Calculated properties

rev-vdW-DF2 gives Ta in place of one Si atom 3.2 Å below the Si-terminated Mo3Si(110) surface (remark: this method missed its lab check on pure metals) a substitution energy (Ta taken from solid Ta, Si returned to solid Si) of 1.68 eV. RPBE on r2SCAN geometries gives Hf_Ru substitutional defect in amorphous Ru<sub>50</sub>Ta<sub>50</sub> (unweighted average over sites) (remark: not checked against measurements; a learned potential made the glass; only 2 sites gave a value) a substitution energy (against bulk Hf and bulk Ru) of 0.54 eV.